DFT results

| Formula | Symmetry | Case | Method | Remark | Heat of formation [eV per atom] | observed |
|---|---|---|---|---|---|---|
| MgCd3SnSiO8 | No. 160 | - | PW91 | doubtful: it includes the strain energy of another functional's geometry | -1.68 | - |
| ZrMoSi | No. 69 | - | DFT (PBE) | - | -0.52 | - |
| Na3Li3ZnGa2 | No. 8 | - | r2SCAN+D3(BJ) | doubtful: it includes the strain energy of another functional's geometry | -0.07 | - |
| B2 MgDy | - | - | PET-OMat-S (machine-learned potential) | - | -0.08 | - |
| Mg2TiSnO6 | No. 146 | - | DFT (PBEsol) | - | -2.57 | - |
| In2Ga3Al3N8 | No. 6 | - | DFT (PBE) | doubtful: it includes the strain energy of another functional's geometry | -0.63 | - |
| Ta3NbO10 | No. 6 | - | r2SCAN+D3(BJ) | doubtful: it includes the strain energy of another functional's geometry | -3.02 | - |
| SbAsP2 | No. 1 | - | DFT-LDA | doubtful: it includes the strain energy of another functional's geometry | 0.10 | - |
| WVS4 | - | sheet | DFT (PBEsol) | - | -0.92 | - |
| Si5C2Ge2Sn | No. 160 | - | SCAN | doubtful: it includes the strain energy of another functional's geometry | 0.49 | - |
| LaTh2Ir3Cd3 | No. 38 | - | optB88-vdW | doubtful: it includes the strain energy of another functional's geometry | -0.66 | - |
| WMoS2Se2 | Pm | - | LAK | doubtful: it includes the strain energy of another functional's geometry | -0.73 | - |
| lakargiite (CaZrO3) | - | - | DFT (PBEsol) | doubtful: it includes the strain energy of another functional's geometry | -3.40 | formation enthalpy -1766.9 kJ/mol, or -3.6625 eV/atom (298 K) |
| 3C-SiC | F-43m | - | DFT-LDA | doubtful: it includes the strain energy of another functional's geometry | -0.27 | formation enthalpy -65.3 kJ/mol, or -0.338 eV/atom (cubic, beta, 298.15 K) |
| α-Si3N4 | No. 159 | - | r2SCAN meta-GGA | doubtful: it includes the strain energy of another functional's geometry | -1.33 | formation enthalpy -828.9 kJ/mol (α) |
| HfZrTa2Nb2V2C8 | R3m | - | DFT (PBE) | doubtful: it includes the strain energy of another functional's geometry | -0.65 | - |